trigonal Al2 Fe9 Zn1 (#164) by MACE-MPA-0 (machine-learned potential) -> Voigt–Reuss–Hill shear modulus 47.50 GPa, polycrystalline Young's modulus (Hill) 129.6 GPa, maximum phonon frequency at Γ (simulation cell) 318.4 cm^-1, Fe3Zn–Fe3Al mixing energy (Pm-3m endmembers as reference) 6.702 meV atom⁻¹, Poisson's ratio (Voigt–Reuss–Hill average) 0.364, longitudinal sound velocity v_l (polycrystalline) 5.565 km/s
trigonal Ga1 In2 Sb3 (#156) by SCAN (remark: doubtful: it includes the strain energy of another functional's geometry) -> formation energy per atom -0.15 eV/atom